Calculations on the reaction Ru(PhEt)(Et-chd) → Ru(PhEt)* + Et-chd* (Ru(PhEt)(Et-chd) = (1-ethyl-1,4-cyclohexadiene)(ethylbenzene)ruthenium) at a full inhibitor layer of trimethoxy(propyl)silane (bound by Si(nPr)(OMe)3 → SiC5H13O2* + CH3O*; 1.7 per nm²), less one molecule per cell, on pristine TiN(100) (in-plane cell area 1.78 nm², pressure of the gas 10 Pa) with transition-state theory on optB88-vdW//r2SCAN+rVV10 (remark: not checked against measurements; from a constrained structure, not a true saddle; the top may be a constrained point on the way into the layer; with estimated vibrations) yield a log10 of the rate constant of the reaction from the adsorbed state in s⁻¹ (250 °C) of 3.0, a log10 of the reverse rate constant in s⁻¹ (250 °C) of -7.2 and a log10 of the reaction probability per collision (250 °C) of -4.3.
With r2SCAN+rVV10, we obtain for the reaction Hf(NMe2)4 → Hf(NMe2)3* + NMe2* (Hf(NMe2)4 = tetrakis(dimethylamido)hafnium) at a full inhibitor layer of phenol (bound by phenol → C6H5O* + ½ H2; 2.7 per nm²) on bare W(110) surface (lateral cell area: 1.48 nm²) (remark: not checked against measurements) a transition-state energy (relative to the separated reactants) of 0.21 eV, an activation barrier (from the adsorbed state) of 1.23 eV, a shift of the transition-state energy by the inhibitor (inhibited less uninhibited surface, each at its best site) of 3.79 eV and a reaction energy (from the separated reactants to the adsorbed products) of -0.72 eV.
Calculations on the reaction MoCl5 → MoCl4* + Cl* on hydroxyl-covered (1̄11) face of monoclinic-phase HfO₂ with 2.3 singly coordinated and 2.3 bridging OH species per nm² (lateral cell area: 1.31 nm²) with rev-vdW-DF2//r2SCAN+rVV10 (remark: r2SCAN+rVV10 missed its lab check on barriers; a higher saddle may lie on the way; an unconfirmed saddle; includes a rearrangement of the surface; other bonds change too; the saddle covers only part of the step; the saddle may be that of another motion) yield an activation barrier (from the adsorbed state) of 0.31 eV.
Calculations on AlCl3 adsorbed on a full inhibitor layer of (dimethylamino)trimethylsilane (bound by SiMe3(NMe2) → SiC5H14N* + ½ H2; 2.0 per nm²) on bare Mo(110) (1.54 nm² cell, gas at 10 Pa) with transition-state theory on optB88-vdW//r2SCAN+rVV10 (remark: not checked against measurements; the inhibitors move aside, over an unknown barrier; with estimated vibrations) yield a log10 of the equilibrium fractional coverage by the intact molecule, ignoring reactions (250 °C) of 0.0.
With r2SCAN+rVV10, we obtain for the reaction [C2H5S2]* + Ru(tmm)(CO)3 → [C2H5S2]Ru(tmm)(CO)2* + CO (Ru(tmm)(CO)3 = tricarbonyl(trimethylenemethane)ruthenium) at a full inhibitor layer of 1,2-ethanedithiol (bound by ethanedithiol → C2H5S2* + ½ H2; 3.2 per nm²) on bare Ru(0001) (1.57 nm² cell) (remark: not checked against measurements; the top may be a constrained point on the way into the layer) a transition-state energy (relative to the separated reactants) of 0.82 eV.
With transition-state theory on rev-vdW-DF2//r2SCAN+rVV10, we obtain for the reaction O-H* + Mo(MeCp)(CO)2(NO) → O-Mo(CO)2(NO)* + MeCpH (Mo(MeCp)(CO)2(NO) = dicarbonyl(methylcyclopentadienyl)(nitrosyl)molybdenum) at a full inhibitor layer of bis(dimethylamino)dimethylsilane (bound by SiMe2(NMe2)2 + H* → SiC4H12N* + C2H7N; 2.1 per nm²), less one molecule per cell, on amorphous SiO₂ with 4.1 OH/nm² (in-plane cell area 1.45 nm², pressure of the gas 10 Pa) (remark: not checked against measurements; one patch of a glass that a learned potential made; the reference layer relaxed to a lower form; the slab has a lower form; with estimated vibrations) a Arrhenius activation energy of desorption of the gaseous product (250 °C) of 1.00 eV and a log10 of the rate constant of desorption of the gaseous product in s⁻¹ (250 °C) of 8.0.
Calculations on H2 adsorbed on amorphous MoO3 with 4.1 OH per nm² (a model of molybdenum's native oxide), carrying the product of Mo(MeCp)(CO)2(NO) → Mo(MeCp)(CO)(NO)* + CO (lateral cell area: 1.46 nm²) with r2SCAN+rVV10 (remark: one patch of a glass that a learned potential made; the precursor's own reaction is doubtful) yield a change in the cell's dipole moment on adsorption (positive if its positive end points outward) of 0.03 e Å, a zero-point correction to the adsorption energy of 0.06 eV and a harmonic entropy of adsorption (250 °C, 1 bar) of -80 J/(mol K).
With r2SCAN+rVV10, we obtain for the reaction [C4H9S]* + HfCl4 → Cl* + [C4H9S]HfCl3 at a full inhibitor layer of butanethiol (bound by BuSH → C4H9S* + ½ H2; 5.9 per nm²) on bare Cu(100) surface (lateral cell area: 1.01 nm²) (remark: not checked against measurements; a higher saddle may lie on the way; from a constrained structure, not a true saddle; the true top may be higher) a transition-state energy (relative to the separated reactants) of 1.73 eV and an activation barrier (from the adsorbed state) of 2.07 eV.
With transition-state theory on rev-vdW-DF2//r2SCAN+rVV10, we obtain for the reaction O-[C3H9Si]* + WOCl4 → O-WCl4(O[C3H9Si])* at a full inhibitor layer of (dimethylamino)trimethylsilane (bound by SiMe3(NMe2) + H* → SiC3H9* + C2H7N; 2.7 per nm²) on amorphous Al₂O₃ with 7.2 OH/nm² (in-plane cell area 1.11 nm², pressure of the gas 10 Pa) (remark: not checked against measurements; one patch of a glass that a learned potential made; the slab has a lower form; with estimated vibrations) a log10 of the rate constant of the reaction from the adsorbed state in s⁻¹ (400 °C) of 0.7.